{"formula": "a single Ru adatom on Cu(100) with Ir in a quarter of its top layer", "xc": "transition-state theory on RPBE with r2SCAN+rVV10's prefactor", "remark": "not checked against measurements; the adatom is metastable, as it's lower once it enters or rearranges the surface; the added element's arrangement is assumed", "rate per path of hopping in the easiest direction (25 °C) [s⁻¹]": 1.4e-06, "rate per path of hopping in the easiest direction (100 °C) [s⁻¹]": 0.0071, "rate per path of hopping in the easiest direction (250 °C) [s⁻¹]": 120, "rate per path of hopping in the easiest direction (400 °C) [s⁻¹]": 27000}